According to r²SCAN, a (001)-oriented surface of MgCaGe [P4/nmm] has a γ_surf of 0.57 J/m2.
According to r2SCAN+rVV10, against HSE06's band edges, a N-for-Se substitution in Mg4TeSe2S [P-4m2] has an acceptor level above the VBM of 0.72 eV and a deepest defect transition level, from the nearer of the VBM and CBM of 0.72 eV.
At the r²SCAN level, Al2Nb3TiC2 [P3m1] shows an elongation of the Wulff shape of 1.11, a flatness of the equilibrium crystal shape of 1, an area-weighted mean surface energy from the Wulff construction of 2.31 J/m2, an energy of formation of a 5 nm nanocrystal of -0.389 eV per atom and a sphericity (Wulff construction) of 0.92.
At the RPA, on RPBE's structures level, a (0001)-oriented surface of HgTh2C [R3m] shows an adsorption energy of CO in the random phase approximation of -1.58 eV.
At the r²SCAN level, the (10-14) surface of Fe4CoIn2 [R-3m] shows a work function φ of 4.16 eV.
According to r2SCAN+rVV10, TiSc3N4 [R-3m] has a volumetric mass density of 4.61 g/cm^3, an energy relative to competing phases of 4 meV/atom, a cohesive energy of 6.79 eV per atom and an electronic density of states at the Fermi level N(E_F) of 0.17 per eV per atom.
According to r²SCAN, the (01-15) surface of Zr5Ga2C3 [R-3m] has a γ_surf of 1.97 J/m2.
At the r²SCAN level, Ag2CaSr [Pmma] shows a theoretical band-gap energy of 0.00 eV.
At the r²SCAN level, In3Au2La [C2/m] shows a lowest energy change on exchanging the positions of two dissimilar atoms of 0.47 eV.
At the HSEsol level, RuSn7Fe8La8Ca8O48 [P1] (remark: the magnetic order is undecided) shows a total magnetic moment per atom of 0.03 Bohr magnetons per atom.
According to r2SCAN+rVV10, Hf2Sb3Te [Cm] has a bulk modulus B of 85 GPa.
At the r²SCAN level, CdAg2SiS4 [Pc] shows an E_form of -0.58 eV per atom.